DFT results

[ωB97X-D3(BJ)] the transition state of the gas-phase silylation AlCl3 + SiH4 → Al(SiH3)Cl2 + HCl, singlet path: H-Cl distance (forming bond) = 1.46 Å, forming-bond H-Cl Mayer BO = 0.55
[ωB97X-D3(BJ)] reactant-side complex (HCl + SiH(NH₂)₃ → H₂ + SiCl(NH₂)₃, gas phase), singlet; second reactant: a molecular model of a hydride on nitride; surface modeled: silicon nitride: distance between the H and Cl atoms whose bond is broken in the reaction = 1.34 Å, Mayer bond order of the H–Cl bond broken in the reaction = 0.86, distance between the Si and H atoms whose bond is broken in the reaction = 1.49 Å, Mayer bond order of the Si–H bond broken in the reaction = 0.96, H–H distance (bond formed in the reaction) = 3.22 Å, H–H Mayer bond order (bond formed in the reaction) = 0.00
[ωB97X-D3(BJ)] MoCl₅ + HI → MoCl₄I + HCl protolysis transition state in the gas phase, on the doublet potential energy surface: H-Cl distance (forming bond) = 1.70 Å, forming-bond H-Cl Mayer BO = 0.31
[ωB97X-D3(BJ)] silyl-transfer reaction MoO₂Cl₂ + SiH₄ → MoO₂(SiH₃)Cl + HCl in the gas phase: length of the newly formed H–Cl bond in the second product = 1.28 Å, Mayer bond order of the second product's new hydrogen–chlorine bond = 0.99
[ωB97X-D3(BJ)] the transition state of the gas-phase protolysis WCl6 + HI → WCl5I + HCl, singlet path: H-Cl distance (forming bond) = 1.72 Å, forming-bond H-Cl Mayer BO = 0.27
[ωB97X-D3(BJ)] gas-phase adduct of WCl₅ with HCOOH preceding protonolysis to W(HCOO)Cl₄ and HCl, S = 1/2: H–Cl separation for the bond created by the reaction = 2.00 Å, Mayer bond order of the new H–Cl bond made by the reaction = 0.18
[ωB97X-D3(BJ)] product-side complex in the gas-phase protolytic ligand exchange CoCl₂ + HI → CoClI + HCl, on the quartet potential energy surface: H–Cl separation for the bond created by the reaction = 1.29 Å, Mayer bond order of the new H–Cl bond made by the reaction = 0.93
[ωB97X-D3(BJ)] transition state of the gas-phase reaction HfCp2Cl2 + SiH(OSiH3)3 → Hf(Si(OSiH3)3)Cp2Cl + HCl, singlet path; second reactant: a molecular model of a hydride; surface modeled: silica: H-Cl distance (forming bond) = 1.51 Å, forming-bond H-Cl Mayer BO = 0.47